ordered Mg0.4Cd0.6S (space group No. 160) by HSE06 -> calculated minimum vertical band gap 2.716 eV
ZrSi (space group No. 225) by r²SCAN -> electrical resistivity at 300 K 31.6 μΩ·cm [measured: ZrSi (B27, Pnma): resistivity = 49.4 μΩ cm]
BAl2PAs2 (space group No. 119) by PET-MAD-S 1.6 (machine-learned potential) -> E_f -0.32 eV per atom
OsThH6 (space group No. 166), pressure: 2 GPa by AK13 -> mean clamped-ion dielectric constant 7.735, long-wavelength index of refraction (isotropic average) 2.781, refractive index difference ne − no 0.099